First-principles data

[r2SCAN] Ge₄LaRh₂Y (Immm): volume = 20 Å³ per atom
[r2SCAN] BaCuSi (P213): reflectance (450 nm) = 52 %, reflectance (550 nm) = 51 %, reflectance (633 nm) = 44 %, reflectance (650 nm) = 43 %
[r2SCAN] Ba6IrPt (R-3): shear modulus = 8.4 GPa, Young's modulus = 21.3 GPa, Poisson ratio = 0.26, density = 5.15 g/cm³, hydrostatic bulk modulus = 14.6 GPa, universal anisotropy index = 0.54
[r2SCAN+rVV10] Sn2O3 (C2/m): elastic constant (C46) = 28.6 GPa
[r2SCAN] Ca₃Ge₅O₁₄Zn (P321): field gradient Vzz (Ca) = 2.37 ×10²¹ V/m², field gradient's asymmetry (Ca) = 0.39, quadrupole coupling size (Ca) = 2.34 MHz, highest NQR line (Ca) = 0.494 MHz, field gradient Vzz (Zn) = -2.50 ×10²¹ V/m², field gradient's asymmetry (Zn) = 0.00
[r2SCAN shifted to the HSE06 gap] Na3In3TeS8 (R-3m): computed onset above band gap = 0.47 eV, onset of direct absorption at 10 per μm = 2.50 eV, direct absorption at 589 nm = 0.00 per μm, efficiency of an ideal solar cell 0.5 μm thick by direct absorption = 11.7 %
[r2SCAN+rVV10] Rb₂Se₂ (P6̄2m): distance to the next valence band = 0.00 eV
[r2SCAN+rVV10] Ag₂CdS₃SeSn (Cm): electrons per atom (filled shells, Sn 5p) = 2.0, electrons per atom (filled shells, Se 4p) = 4.8, band centre from the valence band top (filled shells, Se 4p) = -2.72 eV, electrons per atom (filled shells, S 3p) = 4.9, band centre from the valence band top (filled shells, S 3p) = -3.18 eV
[r2SCAN+rVV10] HfRb₂Se₆Y₂ (C2/m): electron mass (along b) = 0.38 m_e, electron mass (at 9° from the normal to the bc plane) = 0.80 m_e, electron mass (at 9° from c) = 1.6 m_e
[r2SCAN] AsFeLi (P4/nmm): permittivity at 633 nm (ε1) = 7.1, permittivity at 633 nm (ε2) = 17
[r2SCAN] NiPd₆Pt (P4/mmm): resistivity times mean free path along worst axis = 9.40 ×10⁻¹⁶ Ω m², spin polarisation of current = 3 %
[r2SCAN] ordered Ba₀.₅Sr₀.₅Zn₅ (Pmmm): wavelength (dip in reflectance) = 720 nm, reflectance (dip in reflectance) = 61 %
[r2SCAN] Fe₃Ge₂Mn₃ (P6̄m2): magnetisation = 1.19 T, spin polarisation at Fermi level = -27 %
[HSE06] F₆RuSr (C2): computed least direct gap = 2.62 eV
[r2SCAN+rVV10] K3Np3SnS8 (R-3m): volume = 28 Å³ per atom
[r2SCAN] IrO₆Sr₂Zr (Fm3̄m): mean Bader basin volume (Sr) = 16.6 Å³, mean Bader basin volume (Zr) = 9.6 Å³, mean Bader basin volume (Ir) = 11.5 Å³, mean Bader basin volume (O) = 12.9 Å³
[r2SCAN shifted to the HSE06 gap] O₄Rb₂Rh (C2/m): refractive index at long wavelengths = 1.95, electronic permittivity = 3.80, refractive index at 589 nm = 2.14, birefringence at long wavelengths = 0.067, birefringence at 589 nm = 0.150, onset of direct absorption at 1 per μm = 1.67 eV
[r2SCAN+rVV10] AgBiCaTe₃ (P2₁/m): shear modulus = 13.7 GPa, Young's modulus = 36.7 GPa, Poisson ratio = 0.34, density = 6.67 g/cm³, hydrostatic bulk modulus = 37.8 GPa, universal anisotropy index = 3.4
[r2SCAN] Rh₄SbSn₃Sr₂ (P4̄m2): width of hyperbolic range = 0.00 eV, mean interband ε2 from 800 to 2500 nm = 40
[r2SCAN] NbO₇Y₃ (C222₁): mean Bader basin volume (Y) = 12.5 Å³, mean Bader basin volume (Nb) = 8.8 Å³, mean Bader basin volume (O) = 14.3 Å³
[r2SCAN] CrNiPd2 (P4/mmm): plasma frequency = 4.88 eV, rms Fermi velocity = 3.60 ×10⁵ m/s, resistivity times mean free path = 8.23 ×10⁻¹⁶ Ω m², lowest plasma frequency = 4.71 eV, highest plasma frequency = 4.96 eV, resistivity times mean free path along best axis = 7.86 ×10⁻¹⁶ Ω m²
[r2SCAN] Fe₄RhTi (F4̄3m): mean Bader charge (Ti) = 1.45 e, mean Bader charge (Fe) = -0.15 e, mean Bader charge (Rh) = -0.85 e
[r2SCAN] Ag₁₂Al₃Sn (P4/mmm): electrons per atom (filled shells, Sn 5p) = 3.1, band centre from the Fermi level (filled shells, Sn 5p) = -3.33 eV
[r2SCAN+rVV10] Ca₂Cl₅Cs (Immm): hole mass (along a) = 4.9 m_e, hole mass (along c) = 12 m_e, hole mass (along b) = 20 m_e